First-principles data

At the r2SCAN level, ScZrCoPt (F4̄3m) shows a Sc 3d projected DOS at the Fermi level (states/eV per Sc atom) of 0.53, a Zr 4d projected DOS at the Fermi level (states/eV per Zr atom) of 0.67, a Co 3d projected DOS at the Fermi level (states/eV per Co atom) of 0.25 and a Pt 5d projected DOS at the Fermi level (states/eV per Pt atom) of 0.29.
According to r2SCAN, Y4Ru3Pd (P4/mmm) has an unscreened Drude ħω_p of 5.27 eV, a smallest principal Drude plasma energy ħω_p of 5.20 eV, a lowest-energy plasmon of 11.31 eV, a localised surface plasmon Q factor (−ε1/ε2) for 633 nm light of 0.23, an opaque-surface solar absorptance α_sol of 41 % and a VLT (10 nm film) of 35 %.